| Compound | Space group | Case | Method | Remark | Result |
|---|---|---|---|---|---|
| Bi2O2Se | I4/mmm | +2.25% shear strain between [001] and [100] | DFT (PBEsol) | - | ΔE vs. the undeformed cell 0.576 meV/atom; tangential stress 0.445 GPa |
| Al2In2PAs3 | No. 35 | under biaxial strain of +3% in the (001) plane | DFT (PBEsol) | - | ΔE vs. the undeformed cell 11.90 meV/atom; ⟨σ∥⟩ (tension positive) 2.543 GPa |
| Ti3MoSi4 (titanium molybdenum silicide) | No. 47 | +3% biaxial strain parallel to (001), zero out-of-plane strain | PET-MAD-S 1.6 (machine-learned potential) | - | ΔE vs. the undeformed cell 22.54 meV/atom; ⟨σ∥⟩ (tension positive) 7.862 GPa |
| C14H14N4O6 | No. 2 | uniaxial strain ∥ [010]: -1.2% | r2SCAN+D3(BJ) | - | ΔE vs. the undeformed cell 0.074 meV/atom; uniaxial normal stress (compression negative) -0.206 GPa |
| semseyite (Pb9Sb8S21) | - | [100]–[010] shear strain: +1.12% | DFT (PBEsol) | - | ΔE vs. the undeformed cell 0.246 meV/atom; tangential stress 0.284 GPa |
| C6H4ClNO | No. 4 | under biaxial strain of -2% in the (100) plane | r2SCAN+D4 | - | ΔE vs. the undeformed cell 0.534 meV/atom; ⟨σ∥⟩ (tension positive) -0.371 GPa |
| Ti2PtNiSi2 (titanium platinum nickel silicide) | No. 160 | under uniaxial strain of +2.4% in the [11-20] direction, other dimensions fixed | BLYP | - | ΔE vs. the undeformed cell 6.433 meV/atom; uniaxial normal stress (compression negative) 5.364 GPa |
| Sn4PbSe5 | I4/m | +1.2% uniaxial strain along [100] | DFT (PBEsol) | - | ΔE vs. the undeformed cell 1.086 meV/atom; uniaxial normal stress (compression negative) 1.098 GPa |
| PbGeSeO6 | No. 149 | uniaxial strain ∥ [0001]: +1.5% | MACE-MPA-0 (machine-learned potential) | - | ΔE vs. the undeformed cell 0.999 meV/atom; uniaxial normal stress (compression negative) 1.612 GPa |
| Al3InSb3As | No. 156 | under biaxial strain of +2% in the (11-20) plane | MS-B86bl | - | ΔE vs. the undeformed cell 7.465 meV/atom; ⟨σ∥⟩ (tension positive) 2.047 GPa |
| C5H13N3O3 | No. 2 | under biaxial strain of +1% in the (001) plane | r2SCAN+D3(BJ) | - | ΔE vs. the undeformed cell 0.246 meV/atom; ⟨σ∥⟩ (tension positive) 0.450 GPa |
| Ge6Si5C3 | Cm | +2% uniaxial strain along [001], other dimensions held | SevenNet-0 (machine-learned potential) | doubtful: it relaxed to a cell whose proportions differ from the given one's by over 8% | ΔE vs. the undeformed cell 2.763 meV/atom; uniaxial normal stress (compression negative) 2.628 GPa |